r2SCAN + T-matrix and Boltzmann transport gives Se replacing C in 4H-silicon carbide (polytype 4H, site C_h, q = +2, carrier scattering excluded, direction-averaged) (remark: this method missed its lab check on dopants that give free carriers; the defect's scattering is probably a little low; rough, as it's largely extrapolated to long waves) a phonon thermal conductivity at 300 K and a defect density of 1 × 10²¹ cm⁻³ of 69.5 W/m·K.